Calculated properties

[hybrid DFT (HSE06)] Ba3Ti2PbO9 in P-3m1, N substituting for O (next to 2 Ti), 1 in 18 (remark: doubtful: the run may have ended in a false, metastable or unconverged electronic or spin state): calculated widest gap near the Fermi level = 1.091 eV, calculated gap between filled and empty levels = 0.000 eV
[DFT (r2SCAN)] Y9ZnGa2 in Cmmm, #65: volume = 28.4 Å³/atom
[hybrid DFT (HSE06)] Pt4NiAu in P4/mmm, #123 (remark: doubtful: it includes the strain energy of another functional's geometry): formation energy = -0.13 eV/atom
[hybrid DFT (HSE06)] ordered Si0.5Ge0.25Sn0.25 in Fmm2, #42: calculated widest gap near the Fermi level = 0.331 eV, calculated gap between filled and empty levels = 0.331 eV